Computed values

With r²SCAN, we obtain for cubic antiperovskite AsBa₃N (+1% uniaxial strain along [111], other dimensions held) a strain-induced change in total energy of 0.590 meV/atom and a uniaxial stress (tension positive) of 0.747 GPa.
With PBE, we obtain for tetragonal BaTiO3 in P4mm (-0.5% uniaxial strain along [001]) a strain-induced change in total energy of 0.119 meV/atom and a uniaxial stress (tension positive) of -0.312 GPa.
With PET-OMat-S (machine-learned potential), we obtain for monoclinic Cd₆S₃Se₂Te in Cm (+0.5% uniaxial strain along [100]) a strain-induced change in total energy of 0.096 meV/atom and a uniaxial stress (tension positive) of 0.223 GPa.
With revPBE+D3, we obtain for orthorhombic In₃PSb₂ in Imm2 (+1.5% uniaxial strain along [100], other dimensions held) a strain-induced change in total energy of 1.842 meV/atom and a uniaxial stress (tension positive) of 1.196 GPa.
Calculations on cubic C₇Si in P-43m (-1% biaxial strain in the (001) plane) with Tersoff (force field) yield a strain-induced change in total energy of 3.476 meV/atom and a mean biaxial stress (tension positive) of -8.390 GPa.
With r²SCAN, we obtain for TaSnSe4 in P2/m (+3% uniaxial strain along [001]) (remark: doubtful: it includes the strain energy of another functional's geometry) a strain-induced change in total energy of 7.695 meV/atom.
Calculations on hexagonal CFKO₃Sr in P-6m2 (+3% uniaxial strain along [0001]) with r²SCAN yield a strain-induced change in total energy of 4.144 meV/atom and a uniaxial stress (tension positive) of 2.628 GPa.
Calculations on a sheet of MoW3S2Se6 (+3% biaxial strain in its plane) with PET-OMat-S (machine-learned potential) yield a strain-induced change in total energy of 23.61 meV/atom and an average in-plane stress (tensile positive) of 3.856 N/m.